Simulation summary

At the PET-MAD-S 1.6 (machine-learned potential) level, InBiGaAlSb4 (#82) (remark: doubtful: the cell and its end members may not have kept one structure) shows a mixing enthalpy with respect to I-42m In2GaAlSb4 and I-42m Bi2GaAlSb4 of 21.21 meV per atom.
At the DFT-PBE level, the (100) alpha-Pt2Si surface (9.8 Å slab) shows a WF of 5.18 eV. Measurements on Pt2Si (I4/mmm) find a work function of 5.6 eV.
At the DFT-r2SCAN level, the (001) rocksalt PbSe surface (#225) (9.3 Å slab) shows an average nearest-neighbour interatomic distance of 2.988 angstrom, a vertical distance between the film's topmost and bottommost nuclei of 6.037 angstrom and a shortest nearest-neighbor distance of 2.957 angstrom.
At the DFT-PBE level, Pt4Bi5P3 (#146) shows a volume per atom of 22.2 Å^3/atom.
At the rev-vdW-DF2 level, MnNiTe2 (#160) shows a ΔEf of -0.11 eV/atom.
At the DFT-PBEsol level, the (010) IrAgTe4 surface (#14) (9.9 Å slab) shows a surface energy of 0.49 J m⁻².
According to PBE0, the (110) ScAlN2 surface (#123) (17.2 Å slab) has a calculated band gap Eg of 2.89 eV.
According to DFT-PBE, Zn2ScGa3O8 (R-3m) has a volume per atom of 11.1 Å^3/atom.
According to PET-OMat-S (machine-learned potential), PtNi4Al5 (#123) has a bulk modulus of 163 GPa.
According to HSE06@PBE, the (001) surface of alpha-cristobalite SiO2 (P41212) (5.3 Å film) has an electron affinity χ of 4.30 eV. In the lab, SiO2 (amorphous) shows an electron affinity of 0.9 eV (298 K).
According to HSE06+D3(BJ), Mg2SnSiN4 (#82) has a calculated widest gap in the density of states around EF of 3.432 eV and a calculated energy of the lowest unoccupied state relative to the highest occupied state of 3.432 eV.
According to LAK, the (010) surface of PtPdTe4 (P21/c) (9.9 Å film) has a WF of 4.46 eV.